DFT results

formula  symmetry  system  functional  remark  isotropic hyperfine parameter a for ¹¹B [MHz]  axial part b of the boron-11 hyperfine tensor (where A∥ = a + 2b) [MHz]
boron nitride  F-43m, #216  Cr atom occupying a B lattice site, charge +1, spin 1, about Td symmetry, nucleus: B with 4 N at 1.55 to 1.57 Å, 4.44 Å from the atom with the most spin, mean of 12 alike  r2SCAN on HSE06 geometries  in a test radical the isotropic part was over 25% off the all-electron value  0.18  0.28